hydroxylated monoclinic ZrO2(-111), with 4.5 bridging OH per nm², surface O atom (bonded to 3 Zr, and to Si of the adsorbate; 0.8 Å below the adsorbate-free surface's top heavy atom) beside intact adsorbed SiHCl3, coverage 0.75 per nm² by PBEsol ΔSCF on r2SCAN+rVV10 geometries (remark: its lab check passed, but had no case like this; at best metastable, as a reacted form is lower; a bond of the surface opens) → core-level O 1s binding energy (from the vacuum level of the adsorbate-free surface, calibrated to one measured line) 535.40 eV, core-level O 1s binding-energy shift (relative to the substrate's own line) 0.57 eV
reaction MoH2Cp2* → MoH2(cyclo[CCHCHCHCH])(Cp)* + H* on Si-terminated tetragonal MoSi2(112) precovered with 7.3 H per nm², 1.65 nm² surface supercell by RPBE//rev-vdW-DF2 (remark: the surface itself rearranges) → activation barrier from the adsorbed reactant 1.45 eV
F adsorbed on clean Ir(100), coverage 10.2 nm⁻², reaction F(g) → F(surface), surface unit cell of 1.18 nm² by r2SCAN+rVV10 (remark: this method missed its lab check) → mean reaction energy (from zero up to this coverage) -3.71 eV
SiH₂Cl₂(ads) → SiH₂Cl(ads) + Cl(ads) on RhSi(011) (MnP structure, b < a < c), Si termination, Si precoverage 12.6 nm⁻², 1.58 nm² surface supercell by RPBE//rev-vdW-DF2 (remark: the search may have missed a lower arrangement of the layer; the reactant is unbound in this method, so this means little) → activation barrier from the adsorbed reactant 0.78 eV
the reaction Al(CH3)2Cl* → Al(CH3)2* + Cl* on Al-terminated Al3Ti(110) precovered with 10.0 Cl per nm², 1.4 nm² cell by rev-vdW-DF2 (remark: the surface itself rearranges; counts from the reactant's rearranged layer; may include a further rebuilding of the surface) → Al-Cl distance in the transition state (breaking bond) 2.86 Å, magnitude of the transition state's imaginary frequency (rigid slab) 75 cm-1, net Bader charge on the adsorbate in the transition state -0.96 e, zero-point correction to the forward barrier -0.01 eV
near-interface Si dangling bond with two O and one Si back-bonds at SiO₂ on Si(110), 1.4 Å into the amorphous SiO2 from interface 1, total charge 0, reaction: among the atoms of Si• + H2S, a step that breaks S-H and forms Si-H by LC-ωPBE + transition-state theory with a kT/h prefactor (remark: one path at one site in one model; a more direct path may be much lower; the products have a lower arrangement; not checked against measurements) → log10 of the zero-point-corrected reverse rate per second (at 125 °C) 6.8, log10 of the zero-point-corrected reverse rate per second (at 400 °C) 9.5
monolayer HfOBr₂ in the NbOI₂ structure, optimized from a polar starting geometry by r2SCAN+rVV10 (remark: not checked against measurements; it has no polar well; another form is lower than the polar one) → valence band maximum relative to the vacuum above (at Γ) -7.055 eV, conduction band minimum relative to the vacuum above (at Γ) -4.367 eV
wurtzite aluminium nitride, defect pair of a hafnium atom occupying an aluminum lattice site and a scandium atom occupying an aluminum lattice site (Hf(Al)–Sc(Al)), charge 0, spin 1/2, about C1 symmetry, nucleus: Sc with 4 N at 2.05 to 2.11 Å, part of the defect and with the most spin by DD-PBE0 on HSE06 geometries (remark: transition-metal guests' couplings missed their lab check; the orbital term is left out, and may be large) → isotropic ⁴⁵Sc hyperfine coupling a 23.3 MHz, axial ⁴⁵Sc hyperfine coupling b (A∥ = a + 2b) 31.2 MHz